Calculated properties

Nb in place of one Si atom in the top plane of the Si-terminated C49-TiSi2(021) surface, axes a < c < b by rev-vdW-DF2 (remark: the real surface would probably be partly covered by its own adatoms; metastable, as the impurity lies lower away from the site) -> Nb height above the topmost atoms of the clean surface 0.25 Å, off-site relaxation distance of niobium 0.52 Å, shortest Nb–Si distance 2.55 Å, shortest Nb–Ti distance 2.68 Å, Bader charge of the niobium atom 0.20 e, largest shift in a host atom's position 0.23 Å
substitutional Nb atom in the top layer of Ta(110) by rev-vdW-DF2 -> Nb height above the topmost atoms of the clean surface 0.03 Å, off-site relaxation distance of niobium 0.03 Å, shortest Nb–Ta distance 2.80 Å, Bader charge of the niobium atom -0.01 e, largest shift in a host atom's position 0.03 Å
single Nb-for-Ta substitution 4.2 Å under the terminating Si plane of TaSi2(10-12) by rev-vdW-DF2 -> Nb height above the topmost atoms of the clean surface -4.16 Å, off-site relaxation distance of niobium 0.00 Å, shortest Nb–Si distance 2.61 Å, shortest Nb–Ta distance 3.19 Å, Bader charge of the niobium atom 0.78 e, largest shift in a host atom's position 0.01 Å
Nb substituting for one Si atom in the outermost layer of the Mo/Si-terminated tetragonal MoSi2(110) surface by rev-vdW-DF2 -> Nb height above the topmost atoms of the clean surface 0.20 Å, off-site relaxation distance of niobium 0.21 Å, shortest Nb–Si distance 2.60 Å, shortest Nb–Mo distance 2.69 Å, Bader charge of the niobium atom 0.78 e, largest shift in a host atom's position 0.12 Å
single Nb-for-Ti substitution 4.0 Å under the terminating Al plane of Al3Ti(110) by rev-vdW-DF2 -> Nb height above the topmost atoms of the clean surface -4.03 Å, off-site relaxation distance of niobium 0.00 Å, shortest Nb–Al distance 2.71 Å, Bader charge of the niobium atom -0.40 e, largest shift in a host atom's position 0.01 Å